DFT results

## AsLi2Rb3Te2Zn (Pmmn)
HSE06+D3 results
computed least direct gap: 2.09 eV
computed band gap with spin-orbit coupling: 1.83 eV
density: 4.46 g/cm³
energy above competing phases: 51 meV/atom

## Ge12Si4Sn (Fd-3m)
HSE06 results
computed least direct gap: 1.41 eV
computed band gap with spin-orbit coupling: 1.32 eV
density: 4.12 g/cm³
energy above competing phases: 74 meV/atom

## Al2PSb (I-42d)
HSE06 results
computed band gap: 1.80 eV

## FeMnSi2 (P2_1)
r2SCAN results
largest atomic moment: 1.99 μB
magnetisation: 0.81 T
size of the spin polarisation at Fermi level: 68 %